Computed values

YCu4Al2 (space group I4/mmm) by WC => DOS within ~0.2 eV of E_F 0.385 states/eV per atom
BaNi2Ga2 (space group I4/mmm), (100) surface, 8.3 Å film by HSEsol => calculated bandgap 0.00 eV
PtNiCu₃ (space group C2) by hybrid DFT (HSE06) => DOS within ~0.4 eV of E_F 0.399 states/eV per atom
Pd₃Sb₂S₂ (space group I2₁3), neutral Sb-on-S antisite defect (Sb_S), 28-atom supercell by DFT-PBEsol => DOS within ~0.4 eV of E_F 0.356 states/eV per atom
AuCuGa₂O₄ (space group P6̄m2), (112̄0) surface plane, 4.5-Å-thick slab by DFT-PBEsol => E_vac − E_CBM 4.44 eV
Sc₅Pt₄Sn (space group P4/mmm) by MGGAC => DOS within ~0.2 eV of E_F 0.569 states/eV per atom
PbMn₂Br₆ (space group C2/m) by optB86b-vdW+U => maximum local spin moment 4.604 μ_B
CsKPb₂Br₆ (space group Amm2) by DFT (r2SCAN) => volume per atom 36.8 Å^3/atom
Zr₄O (space group Pm3̄m), substitutional C on the O site (C_O), substitution level 1/7 by BEEF-vdW (remark: doubtful: it includes the strain energy of another functional's geometry) => substitutional energy 3.69 eV
Cd₃Hg₄ZnTe₈ (space group Pm), neutral Te-on-Hg antisite defect (Te_Hg) (site 2 of 4), 32-atom supercell by SCAN0 => calculated width of the largest electronic gap close to E_F 1.510 eV, calculated HOMO-LUMO energy gap ΔE_HL 1.510 eV
TaFeCo4 (space group F-43m) by DFT-PBEsol => DOS within ~0.4 eV of E_F 1.277 states/eV per atom, spin polarization around the Fermi energy -53.27 %, maximum local spin moment 2.597 μ_B
Zr₈N₂O₃ (space group C2/m) by DFT (r2SCAN) => lattice parameter along the a axis 10.51 Å, b 6.489 Å, cell length c 5.665 Å, density 6.929 g/cc, mean distance to the closest neighbouring atom 2.245 Å, β (conventional cell) 90.32 °
α-GaF₃, (101̄0) surface plane, 5.8-Å-thick slab by hybrid DFT (HSE06) => calculated bandgap 6.61 eV; vs experiment: bulk GaF3 (rhombohedral, R-3c): band gap = 9.6 eV
Hg₄Zn₄SeSTe₆ (space group P1) by PET-OMat-S+D3(BJ) (machine-learned potential) => volume per atom 29.7 Å^3/atom
HfCuGe₂ (space group P4/nmm), (101) surface plane, 10.4-Å-thick slab by DFT (LDA) (remark: doubtful: it includes the strain energy of another functional's geometry) => E_surf 1.92 J/m2
YScMn₂CSi₂ (space group Cm), (010) surface plane, 9.2-Å-thick slab by hybrid DFT (HSE06) => DOS within ~0.2 eV of E_F 0.407 states/eV per atom, spin polarization around the Fermi energy 24.13 %, maximum local spin moment 3.289 μ_B